When neutral Ga on the In site (GaIn) in InGaPSb (I212121, no. 24) (vs. pure elements, 32 atoms/cell) is calculated with PET-MAD-S 1.6+D3(BJ) (machine-learned potential), the energy of formation is -0.13 eV.

We ran PET-OMAD-S (machine-learned potential) on neutral C in an interstitial position (C_i) in La2AuGa7 (P-4m2, no. 115) (vs. pure elements, 30 atoms/cell) and found that its energy of formation is 2.13 eV.

When the neutral Ti vacancy (VTi) in Ti2TaGe2 (P4/mbm, no. 127) (vs. pure elements, 30 atoms/cell) is calculated with DFT-r2SCAN, the energy of formation is 3.30 eV.

We ran rVV10 on neutral Sn on the Se site (SnSe) in HfSnSe2Te2 (P-3m1, no. 164) (vs. pure elements, 24 atoms/cell) and found that its energy of formation is 1.14 eV.

When neutral Pt on the In site (PtIn) (site 2 of 2) in Ti12PtIn3 (P4/mmm, no. 123) (vs. pure elements, 32 atoms/cell) is calculated with DFT-r2SCAN, the energy of formation is -1.37 eV.

When the neutral Se vacancy (VSe) (4-fold site) in Sn3TeSe3 (P21/m, no. 11) (vs. pure elements, 28 atoms/cell) is calculated with DFT-HSE06 (remark: doubtful: it includes the strain energy of another functional's geometry), the energy of formation is 0.74 eV.

When a neutral Cu-on-La antisite (12-fold site) in La3PdCu3 (Imm2) (35-atom cell, from the pure elements) is calculated with DFT-HSE06 (remark: doubtful: it includes the strain energy of another functional's geometry), the energy of formation is 2.79 eV.

When neutral Fe on the Cr site (FeCr) in Ta2CrFe3 (R-3m, no. 166) (vs. pure elements, 24 atoms/cell) is calculated with DFT-r2SCAN, the energy of formation is -0.66 eV.

We ran r2SCAN+SOC on the neutral C vacancy (Vac_C) (site 3 of 3) in Nb2VWC3 (R3m, no. 160) (vs. pure elements, 28 atoms/cell) (remark: doubtful: it includes the strain energy of another functional's geometry) and found that its energy of formation is 2.74 eV.

We ran DFT-HSE06 on the neutral N vacancy (VN) (site 1 of 3) in Zr7C2N5 (P-1, no. 2) (vs. pure elements, 28 atoms/cell) (remark: doubtful: it includes the strain energy of another functional's geometry) and found that its energy of formation is 3.09 eV.

We ran r2SCAN+rVV10 on a neutral Pt vacancy (4-fold site) in Y2MnPt3Si4 (P-4m2) (30-atom cell, from the pure elements) and found that its energy of formation is 1.67 eV.

When a neutral Mo vacancy (next to 5 S and 1 Se) in NbMo3S7Se (Cm) (24-atom cell, from the pure elements) is calculated with HSE06+D3(BJ) (remark: doubtful: it includes the strain energy of another functional's geometry), the energy of formation is 6.74 eV.

We ran PET-OMAD-S (machine-learned potential) on the neutral Sn vacancy (VSn) in Hf5AlSn2 (C2/c, no. 15) (vs. pure elements, 32 atoms/cell) and found that its energy of formation is 3.16 eV.

We ran DFT-HSE06 on the neutral Ga vacancy (VGa) (next to 1 Ga, 2 Ir and 2 Rh) in La2IrRh3Ga4 (P-4m2, no. 115) (vs. pure elements, 30 atoms/cell) (remark: doubtful: it includes the strain energy of another functional's geometry) and found that its energy of formation is 2.73 eV.

When neutral O in an interstitial position (O_i) in SrAuP (I-4m2, no. 119) (vs. pure elements, 30 atoms/cell) is calculated with DFT-r2SCAN, the energy of formation is -2.82 eV.

When neutral Ag on the Al site (AgAl) in Sc4Ag2ZnAl (R-3m, no. 166) (vs. pure elements, 32 atoms/cell) is calculated with DFT (LDA) (remark: doubtful: it includes the strain energy of another functional's geometry), the energy of formation is 0.23 eV.

When neutral Pd on the Bi site (PdBi) in Pd3Bi2S2 (I213, no. 199) (vs. pure elements, 28 atoms/cell) is calculated with DFT-PBEsol, the energy of formation is 1.40 eV.

When a neutral Ni vacancy in ScNi2Zn (P4/mmm) (32-atom cell, from the pure elements) is calculated with OFR2 (remark: doubtful: it includes the strain energy of another functional's geometry), the energy of formation is 1.10 eV.

When the neutral Ga vacancy (VGa) (site 3 of 6) in Ga8As5Sb3 (Pmm2, no. 25) (vs. pure elements, 32 atoms/cell) is calculated with DFT (LDA) (remark: doubtful: it includes the strain energy of another functional's geometry), the energy of formation is 3.00 eV.

We ran DFT-PBEsol on the neutral S vacancy (VS) (next to 2 Ta and 1 W) in a sheet of TaWS2Se2 (vs. pure elements, 36 atoms/cell) and found that its energy of formation is 3.01 eV.

We ran r2SCAN+D3(BJ)-ATM on the neutral Rh vacancy (VRh) in SrMg2Rh2 (I4/mmm, no. 139) (vs. pure elements, 25 atoms/cell) and found that its energy of formation is 0.74 eV.

When a neutral Ga vacancy (site 4 of 5) in a sheet of InGa5TeSe5 (36-atom cell, from the pure elements) is calculated with SOGGA (remark: doubtful: it includes the strain energy of another functional's geometry), the energy of formation is 3.06 eV.

We ran PET-OMat-S (machine-learned potential) on neutral B in an interstitial position (B_i) in LaCr6S8 (R-3, no. 148) (vs. pure elements, 30 atoms/cell) and found that its energy of formation is 1.98 eV.

We ran PET-OMat-S (machine-learned potential) on neutral H in an interstitial position (H_i) in LaPdAgSn2 (P4/nmm, no. 129) (vs. pure elements, 30 atoms/cell) and found that its energy of formation is 0.33 eV.

When the neutral Al vacancy (VAl) (next to 8 Al, 1 Mo, 1 Ti and 2 W) in TiWMoAl9 (Fmm2, no. 42) (vs. pure elements, 36 atoms/cell) is calculated with DFT-HSE06 (remark: doubtful: it includes the strain energy of another functional's geometry), the energy of formation is 0.77 eV.

We ran DFT-r2SCAN on the neutral Ti vacancy (VTi) (site 1 of 3) in MgTi5Ni6 (C2/m, no. 12) (vs. pure elements, 24 atoms/cell) and found that its energy of formation is 0.97 eV.

When a neutral In-on-Au antisite (site 2 of 2) in PdAu4In2 (Cmmm) (28-atom cell, from the pure elements) is calculated with DFT-HSE06 (remark: doubtful: it includes the strain energy of another functional's geometry), the energy of formation is 0.09 eV.

We ran DFT (LDA) on neutral Mg on the Ni site (MgNi) in Mg4NiCu2 (R-3m, no. 166) (vs. pure elements, 28 atoms/cell) (remark: doubtful: it includes the strain energy of another functional's geometry) and found that its energy of formation is 0.31 eV.

We ran r2SCAN+D3(BJ) on a neutral In vacancy (next to 1 Ga and 3 Te) in InGaSeTe (R3m) (32-atom cell, from the pure elements) and found that its energy of formation is 2.66 eV.

We ran DFT-HSE06 on neutral Ni on the Co site (NiCo) in Co8NiB2Si4 (I-42m, no. 121) (vs. pure elements, 30 atoms/cell) (remark: doubtful: it includes the strain energy of another functional's geometry) and found that its energy of formation is -0.68 eV.

When the neutral Zr vacancy (VZr) in ZrNi6Al (P4/mmm, no. 123) (vs. pure elements, 32 atoms/cell) is calculated with MS-PBEl (remark: doubtful: it includes the strain energy of another functional's geometry), the energy of formation is 4.25 eV.

We ran DFT-PBEsol on the neutral Mo vacancy (Vac_Mo) in V3Mo (Fm-3m, no. 225) (supercell size: 32 atoms, chemical potential limit: V-rich) and found that its energy of formation is 3.26 eV.